DFT results

Ga1 Ni2 S4 Si1 [I-4] / r2SCAN+rVV10 / density ρ: 4.24 g/cm³ / E_hull (compound itself excluded from the hull): 173 meV/atom / cohesive energy (E_coh): 4.25 eV per atom / total DOS at the Fermi energy: 0.14 per eV per atom